Calculations on a defect pair of an yttrium substitutional on zirconium and an yttrium substitutional on zirconium (Y_Zr–Y_Zr) in monoclinic ZrO2 (space group P21/c, no. 14) (charge -1, spin 1/2, about C1 symmetry, nucleus: O with 1 Zr at 2.12 Å and 2 Y at 2.27 to 2.34 Å, with the most spin) with DFT-HSE06 (remark: this charge is never the stable one) yield a principal ¹⁷O hyperfine value (smallest in size) of 83.3 MHz, a principal ¹⁷O hyperfine value (middle in size) of 83.4 MHz, a principal ¹⁷O hyperfine value (largest in size) of -288 MHz and a core-polarization part of the isotropic ¹⁷O hyperfine coupling of 104 MHz.

With DFT-HSE06, we obtain for Ti on Ga's site next to interstitial O in beta-Ga2O3 (space group C2/m) (charge 0, spin 1/2, on the Ga site with 6 O at a mean 2.00 Å, about C1 symmetry, nucleus: O with 3 Ga at 1.81 to 1.96 Å, 4.35 Å from the atom with the most spin) (remark: this charge is never the stable one) a principal ¹⁷O hyperfine value (smallest in size) of -11.6 MHz, a principal ¹⁷O hyperfine value (middle in size) of -11.7 MHz, a principal ¹⁷O hyperfine value (largest in size) of -26.5 MHz and a core-polarization part of the isotropic ¹⁷O hyperfine coupling of 3.76 MHz.

With DFT-HSE06, we obtain for a defect pair of a sulfur substitutional on oxygen and a titanium substitutional on hafnium (S_O–Ti_Hf) in monoclinic HfO2 (space group P21/c, no. 14) (charge +1, spin 1/2, on the O site with 3 Hf at a mean 2.08 Å, about C1 symmetry, nucleus: O with 4 Hf at 2.15 to 2.26 Å, 2.89 Å from the atom with the most spin) (remark: this charge is never the stable one) a principal ¹⁷O hyperfine value (smallest in size) of -6.28 MHz, a principal ¹⁷O hyperfine value (middle in size) of -6.30 MHz, a principal ¹⁷O hyperfine value (largest in size) of -23.5 MHz and a core-polarization part of the isotropic ¹⁷O hyperfine coupling of 4.62 MHz.

With DFT-HSE06, we obtain for interstitial iridium (Ir_i) in alpha-Al2O3 (space group R-3c, no. 167) (charge 0, spin 1/2, about C1 symmetry, nucleus: O with 4 Al at 1.90 to 2.00 Å and 1 Ir at 2.48 Å, 2.48 Å from the atom with the most spin) (remark: this charge is never the stable one) a principal ¹⁷O hyperfine value (smallest in size) of -42.0 MHz, a principal ¹⁷O hyperfine value (middle in size) of -42.2 MHz, a principal ¹⁷O hyperfine value (largest in size) of -67.2 MHz and a core-polarization part of the isotropic ¹⁷O hyperfine coupling of 6.06 MHz.